r²SCAN on PBEsol geometries predicts that a random distribution of titanium vacancies in TiSi (titanium monosilicide) in #62 (concentration 12% on the titanium sublattice, 6.2 per 100 sites overall) has an approximate relative contribution of titanium to the PDOS at EF of 92 % and an approximate relative contribution of silicon to the PDOS at EF of 8 %.

r²SCAN on PBEsol geometries predicts that Si randomly substituted for Ta in Ta₂N (ditantalum nitride) in #164 (concentration 5% on the tantalum sublattice, 3.0 per 100 sites overall) (remark: many defects may have changed form on relaxing) has an approximate relative contribution of tantalum to the PDOS at EF of 93 %, an approximate relative contribution of nitrogen to the PDOS at EF of 6 % and an approximate relative contribution of silicon to the PDOS at EF of 1 %.

r²SCAN on PBEsol geometries predicts that randomly placed Al atoms on Ti sites in Ti in P63/mmc (3.1 per 100 lattice sites) has an approximate relative contribution of titanium to the PDOS at EF of 100 % and an approximate relative contribution of aluminum to the PDOS at EF of 0.0 %.

r²SCAN on PBEsol geometries gives Sc randomly substituted for Al in Al-Sc compound Al₂Sc in #227 (concentration 9% on the aluminum sublattice, 5.9 per 100 sites overall) an approximate relative contribution of scandium to the PDOS at EF of 91 % and an approximate relative contribution of aluminum to the PDOS at EF of 9 %.

r²SCAN on PBEsol geometries gives randomly placed Al atoms on Ni sites in Ni2Al3 in P-3m1 (3.0 per 100 lattice sites, or 8% of the Ni sites) an approximate relative contribution of aluminum to the PDOS at EF of 17 % and an approximate relative contribution of nickel to the PDOS at EF of 83 %.

r²SCAN on PBEsol geometries predicts that a random distribution of carbon vacancies in TiC (titanium carbide) in #225 (concentration 6% on the carbon sublattice, 2.9 per 100 sites overall) has an approximate relative contribution of titanium to the PDOS at EF of 80 % and an approximate relative contribution of carbon to the PDOS at EF of 20 %.

r²SCAN on PBEsol geometries predicts that antisite disorder in Ru2Al3 in I4/mmm (long-range order parameter 0.75, where 1 is ordered and 0 random) (remark: run without spin, though such a defect may be magnetic) has an approximate relative contribution of aluminum to the PDOS at EF of 5 % and an approximate relative contribution of ruthenium to the PDOS at EF of 95 %.

r²SCAN on PBEsol geometries predicts that randomly placed Ru atoms on Al sites in RuAl in Pm-3m (2.8 per 100 lattice sites, or 6% of the Al sites) (remark: run without spin, though such a defect may be magnetic) has an approximate relative contribution of ruthenium to the PDOS at EF of 100 % and an approximate relative contribution of aluminum to the PDOS at EF of 0.0 %.